Crystal	Space group	Case	Method	Remark	Result
Bi3AsSe3	R3m	at the lattice parameters of Tl3AsSe3	DFT (r2SCAN)	-	mean distance to the closest neighbouring atom 2.516 angstrom; avg. NN distance at the Bi site (14 neighbors) 3.773 angstrom
TiPtSi4	Amm2	on the lattice of TiNiSi4	DFT (r2SCAN)	-	mean distance to the closest neighbouring atom 2.493 angstrom; avg. NN distance at the Pt site (10 neighbors) 2.627 angstrom
MoZrSi4	P2	+1.6% biaxial strain in (010), no Poisson relaxation	DFT (r2SCAN)	-	mean distance to the closest neighbouring atom 2.576 angstrom; shortest Zr–neighbor distance in the first coordination shell 2.648 angstrom; distance from Zr to its farthest first-shell neighbor 3.339 angstrom
Zr3HfCN3	P3m1	sheared by +2.25% between the [1-100] and [0001] axes	DFT (r2SCAN)	-	mean distance to the closest neighbouring atom 2.263 angstrom; shortest Zr–neighbor distance in the first coordination shell 2.268 angstrom; distance from Zr to its farthest first-shell neighbor 2.396 angstrom
Mo2SSe3	-	sheet, -1.5% biaxial strain in its plane	DFT (r2SCAN)	-	mean distance to the closest neighbouring atom 2.458 angstrom; thickness excluding van der Waals radii 3.398 angstrom; shortest Mo–neighbor distance in the first coordination shell 2.393 angstrom; distance from Mo to its farthest first-shell neighbor 2.530 angstrom
AlScYLaO6	I-4	at the lattice parameters of LaBiScAlO6	DFT-PBEsol	-	mean distance to the closest neighbouring atom 2.026 angstrom; avg. NN distance at the Y site (8 neighbors) 2.538 angstrom
Bi2Pd3S2	R-3m	sheared by +3.6% between the [0001] and [1-100] axes	DFT-PBEsol	-	mean distance to the closest neighbouring atom 2.478 angstrom; shortest Bi–neighbor distance in the first coordination shell 2.785 angstrom; distance from Bi to its farthest first-shell neighbor 3.026 angstrom
MoTiSi2	Pmn2_1	sheared by +4.5% between the [001] and [100] axes	DFT-PBEsol	-	mean distance to the closest neighbouring atom 2.480 angstrom; shortest Ti–neighbor distance in the first coordination shell 2.536 angstrom; distance from Ti to its farthest first-shell neighbor 2.662 angstrom
ScAlO3	Imma	on the lattice of LuAlO3	DFT (r2SCAN)	-	mean distance to the closest neighbouring atom 1.953 angstrom; avg. NN distance at the Sc site (5 neighbors) 2.165 angstrom
InAl3As4	Amm2	on the lattice of GaAl3As4	DFT-PBEsol	-	mean distance to the closest neighbouring atom 2.438 angstrom; avg. NN distance at the In site (4 neighbors) 2.551 angstrom
Pd2ThH2	P6/mmm	at the lattice parameters of ThNi2H2	DFT (r2SCAN)	-	mean distance to the closest neighbouring atom 1.898 angstrom; avg. NN distance at the Pd site (2 neighbors) 1.749 angstrom
ordered W0.5Mo0.5Se2	-	freestanding sheet	DFT-PBE	-	mean distance to the closest neighbouring atom 2.544 angstrom; thickness excluding van der Waals radii 3.348 angstrom; lattice parameter a 3.322 angstrom; unit-cell parameter b 5.755 angstrom; avg. NN distance at the Se site (3 neighbors) 2.546 angstrom
Si2GeN4	P2_1/m	sheared by +1.2% between the [100] and [010] axes	DFT-PBE	-	mean distance to the closest neighbouring atom 1.758 angstrom; shortest N–neighbor distance in the first coordination shell 1.741 angstrom; distance from N to its farthest first-shell neighbor 1.866 angstrom
Sr2Sn2Se3Te3	Cm	on the lattice of Ca2Sn2Se3Te3	DFT-PBEsol	-	mean distance to the closest neighbouring atom 2.808 angstrom; first-shell ⟨d⟩ at the Sr site 3.208 angstrom
AgKGeF6	F-43m	at the lattice parameters of KAgSiF6	DFT-PBE	-	mean distance to the closest neighbouring atom 2.013 angstrom; avg. NN distance at the Ge site (6 neighbors) 1.826 angstrom
PtAl	P2_13	at the lattice parameters of MgPt	DFT (r2SCAN)	-	mean distance to the closest neighbouring atom 2.683 angstrom; avg. NN distance at the Al site (7 neighbors) 2.696 angstrom
GaAlIn4Te6	-	freestanding sheet	DFT-PBEsol	-	mean distance to the closest neighbouring atom 2.695 angstrom; thickness excluding van der Waals radii 5.595 angstrom; lattice parameter a 4.198 angstrom; unit-cell parameter b 21.84 angstrom; avg. NN distance at the Te site (3 neighbors) 2.783 angstrom
tetragonal WSi2	I4/mmm	-3.6% uniaxial strain along [001], other dimensions held	DFT-PBE	-	mean distance to the closest neighbouring atom 2.521 angstrom; shortest W–neighbor distance in the first coordination shell 2.532 angstrom; distance from W to its farthest first-shell neighbor 2.606 angstrom
SnSeTe	-	freestanding sheet	DFT-PBEsol	-	mean distance to the closest neighbouring atom 2.853 angstrom; thickness excluding van der Waals radii 4.013 angstrom; lattice parameter a 3.670 angstrom; avg. NN distance at the Sn site (6 neighbors) 2.928 angstrom
HfTiCN	P4/mmm	+2.25% biaxial strain in (001), no Poisson relaxation	DFT-PBE	-	mean distance to the closest neighbouring atom 2.246 angstrom; shortest Ti–neighbor distance in the first coordination shell 2.246 angstrom; distance from Ti to its farthest first-shell neighbor 2.268 angstrom
AlGa2AsSb2	Imm2	sheared by +4.5% between the [001] and [100] axes	DFT-PBE	-	mean distance to the closest neighbouring atom 2.585 angstrom; shortest As–neighbor distance in the first coordination shell 2.513 angstrom; distance from As to its farthest first-shell neighbor 2.561 angstrom
Pd5Ta	F-43m	at the lattice parameters of HfPd5	DFT-PBE	-	mean distance to the closest neighbouring atom 2.746 angstrom; avg. NN distance at the Ta site (16 neighbors) 3.080 angstrom
ordered Ba0.5Sr0.5ZrO3	Fm-3m	sheared by +2.25% between the [110] and [001] axes	DFT-PBEsol	-	mean distance to the closest neighbouring atom 2.244 angstrom; shortest O–neighbor distance in the first coordination shell 2.076 angstrom; distance from O to its farthest first-shell neighbor 2.077 angstrom
Si2CGe	P3m1	sheared by +4.5% between the [11-20] and [1-100] axes	DFT-PBE	-	mean distance to the closest neighbouring atom 2.052 angstrom; shortest C–neighbor distance in the first coordination shell 1.900 angstrom; distance from C to its farthest first-shell neighbor 2.117 angstrom
ZrTiGe2	R-3m	+1.6% uniaxial strain along [0001], other dimensions held	DFT-PBE	-	mean distance to the closest neighbouring atom 2.655 angstrom; shortest Ti–neighbor distance in the first coordination shell 2.625 angstrom; distance from Ti to its farthest first-shell neighbor 2.625 angstrom
ordered MoReS2.5Se1.5	Pm	sheared by +1.5% between the [010] and [001] axes	PBE+D3(BJ)	doubtful: the cells may differ in a second way, such as a distortion that only some of them made, so their differences needn't come from the stated change	mean distance to the closest neighbouring atom 2.429 angstrom; shortest Re–neighbor distance in the first coordination shell 2.390 angstrom; distance from Re to its farthest first-shell neighbor 2.544 angstrom
ordered PdGe0.5Si0.5	Pmc2_1	under uniaxial strain of +2% in the [001] direction, other dimensions fixed	DFT-PBEsol	-	mean distance to the closest neighbouring atom 2.466 angstrom; shortest Pd–neighbor distance in the first coordination shell 2.433 angstrom; distance from Pd to its farthest first-shell neighbor 2.973 angstrom
VSbO5	Amm2	+2.25% shear strain between [001] and [010]	DFT (LDA)	doubtful	mean distance to the closest neighbouring atom 1.803 angstrom; shortest Sb–neighbor distance in the first coordination shell 1.859 angstrom
AlKF4	I-4m2	at the lattice parameters of KGaF4	DFT (r2SCAN)	-	mean distance to the closest neighbouring atom 1.877 angstrom; avg. NN distance at the Al site (4 neighbors) 1.698 angstrom
PtW3S2Se6	P3m1	sheared by +4.5% between the [1-100] and [0001] axes	PBE+D3(BJ)	-	mean distance to the closest neighbouring atom 2.499 angstrom; shortest Pt–neighbor distance in the first coordination shell 2.545 angstrom; distance from Pt to its farthest first-shell neighbor 2.562 angstrom
1T-SnSe2	P-3m1	sheared by +3.6% between the [1-100] and [0001] axes	r²SCAN+D3(BJ)	-	mean distance to the closest neighbouring atom 2.708 angstrom; shortest Sn–neighbor distance in the first coordination shell 2.708 angstrom; distance from Sn to its farthest first-shell neighbor 2.721 angstrom
ordered In0.5Ga0.5S	-	freestanding sheet, at the lattice parameters of InGaSe2	DFT-PBEsol	-	mean distance to the closest neighbouring atom 2.473 angstrom; thickness excluding van der Waals radii 4.749 angstrom; avg. NN distance at the S site (3 neighbors) 2.473 angstrom